- CoNi$_{2}$Ir [P4/mmm, No. 123]: LDA (remark: doubtful: it includes the strain energy of another functional's geometry) energy of mixing from CoIr3 and CoNi3 in the Pm-3m structure 49.42 meV/atom